First-principles data

formula, symmetry, case, theory, remark, result
4H-silicon carbide, -, "Si self-interstitial, 4H polytype, charge +1, spin 1/2, about C1 symmetry, nucleus: Si with 4 C at 1.82 to 2.02 Å and 1 Si at 2.36 Å, with the most spin", DD-PBE0 on HSE06 geometries, "this charge is never the stable one; probably depends on the cell's size; sensitive to the k-mesh; rough, as it's sensitive to the k-mesh; the isotropic part lacks core polarization", ²⁹Si isotropic hyperfine coupling constant -25.9 MHz; ²⁹Si dipolar hyperfine coupling T (A∥ = a_iso + 2T) -5.85 MHz
amorphous ternary oxide containing gallium and zinc in a mole ratio of 5 to 1, -, "O atom (bonded to 2 Ga and 2 Zn; 3.12 Å from the defect) at interstitial H (charge -1; as a hydroxyl; nearest metals Ga at 2.4 Å, Ga at 2.6 Å, Zn at 2.7 Å, Ga at 3.0 Å and Ga at 3.2 Å)", r2SCAN, such values missed their lab check; a learned potential made the glass; metals trap two of the electrons; includes a lasting rearrangement of the glass, ¹⁷O quadrupolar coupling constant C_Q -3.29 MHz; EFG tensor asymmetry 0.80
CoAl(110)/w-ZnO(0001)/CoAl(110) heterostructure under short-circuit boundary conditions, -, "8 cation planes thick, CsCl-type CoAl strained to fit the film, single domain", r²SCAN+rVV10, "not checked against measurements; an interface reacted; carriers spilled into the film in r2SCAN+rVV10, so barriers and fields reflect a pinned band edge, not the interface", electric field in the film perpendicular to the interfaces (positive in the polarisation direction) 6.6 MV/cm
"Ge(111), with one H on each top Ge atom, after adsorbing 21.7 O per nm²", -, "removal of one surface atom as Ge(g), 1.25 nm² cell", r²SCAN+rVV10, "not checked against measurements; a rebuilt layer, which a real surface needn't reach; an upper bound", "E_rem, lowest value among the sites found, any ligands sourced from the surface 5.62 eV"
diamond cubic silicon, -, "substitutional Sn next to substitutional Se, lowest-energy configuration for each charge state", HSE06, -, "defect relaxation volume in charge state +1 at EF = E_VBM 16.2 Å^3; relaxation volume for q = +1, EF at the CBM 13.3 Å^3; change in formation energy per unit tensile biaxial strain in the (001) plane for charge state +1 with the Fermi level at the valence band maximum -124 meV/%; dE_f/dε for uniaxial stress ∥ [110] (ε > 0 in tension, q = +1, EF = E_VBM, min. over orientations) -70 meV/%; max. dE_f/dε over orientations (uniaxial stress ∥ [110], tensile ε > 0, q = +1, EF = E_VBM) -47 meV/%"
stepped Ag(100) surface with a single Sn adatom at a close-packed step, -, -, RPBE, -, E(step foot) − E(terrace) -0.179 eV
isolated Mo adatom at the A step of stepped Zr(0001) (square microfacet), -, -, transition-state theory on r²SCAN+rVV10 with PBEsol's prefactor, "this method missed its lab check on barriers; the slab's magnetism may be an artefact; the prefactor is assumed, and may be tenfold off; only a scale, as the barrier is under 3 kT", hopping rate per path for step descent at 25 °C 6.5e+11 s⁻¹; hopping rate per path for step descent at 100 °C 9.3e+11 s⁻¹; hopping rate per path for step descent at 250 °C 1.4e+12 s⁻¹; hopping rate per path for step descent at 400 °C 1.7e+12 s⁻¹
amorphous InGaZnO₄, -, "O atom (neighbours Zn at 1.93 Å (which has 5 O), In at 2.09 Å (5 O), In at 2.12 Å (4 O), Zn at 2.36 Å (4 O); 4.39 Å from the defect) at an O vacancy holding one H (charge 0; as H on metal; the missing O was bonded to 3 In; nearest metals In at 2.0 Å, In at 2.2 Å, In at 2.3 Å, Zn at 3.1 Å and In at 3.1 Å)", HSE06 on r²SCAN geometries, a learned potential made the glass; the structure isn't a minimum in HSE06; it may ionize in a larger cell; this form is never the stable one in HSE06, s contribution to the local spin moment in the PAW sphere 0.007 electrons; np↑ − np↓ within the atomic PAW sphere 0.052 electrons
"GaN(0001), with three Cl for every four top Ga atoms", -, "band of the Ga-Cl stretch of Cl bonded to Ga (3 modes per cell), cell covering 1.0 square nanometres", PBEsol, "not checked against measurements; the slab has an unscreened polarization field; less sure, as it couples to atoms that were held; rough, from few k-points", IR band intensity per simulation cell (sum over both field directions parallel to the surface) 16 km/mol
[Au(C₃H₃O₄)(H₂O)₃]²⁺ complex in water, -, "square planar, singlet, ligand bound by 1 carboxyl O, protonated at carboxyl O; ligand, in any protonation state: malonate", B3LYP-D4/C-PCM with 12 explicit outer waters, a species may have a lower form, average bond distance between Au and the carboxyl O of the ligand 1.992 Å; mean bond length ⟨Au–Ow⟩ 2.008 Å; number of solute–H···OH₂ hydrogen bonds to the outer waters 6; count of accepted hydrogen bonds from outer-sphere water 4
Ru2Al3, I4/mmm, "free-standing 1.26 nm thick (101) film, 21 atomic layers, both faces Al-terminated and cut 0.58 Å above the next Al layer, 300 K, current along [010]", PBEsol on rescaled r²SCAN geometries, not checked against measurements, conductance per unit width in the ballistic limit (Fermi energy shifted by -0.2 eV) 8.70 G₀/nm; conductance per unit width in the ballistic limit (Fermi energy shifted by -0.1 eV) 9.82 G₀/nm; conductance per unit width in the ballistic limit (Fermi energy shifted by +0.1 eV) 7.80 G₀/nm; conductance per unit width in the ballistic limit (Fermi energy shifted by +0.2 eV) 6.69 G₀/nm
amorphous ternary oxide containing indium and gallium in a mole ratio of 1 to 2, -, "O atom (bonded to 3 Ga; 2.92 Å from the defect) at interstitial H (charge +1; as a hydroxyl; nearest metals Ga at 2.6 Å, Ga at 2.6 Å, Ga at 2.7 Å, Ga at 3.1 Å and In at 3.3 Å)", HSE06 on r²SCAN geometries, such values missed their lab check; a learned potential made the glass; includes a lasting rearrangement of the glass, ¹⁷O quadrupolar coupling constant C_Q 5.49 MHz